Simulation summary

ordered Cd₀.₂₅Zn₀.₇₅S₀.₇₅Te₀.₂₅ [Cm], +1.5% uniaxial strain along [100] | revPBE0 (remark: without LO-TO splitting) | top optical phonon 294 cm-1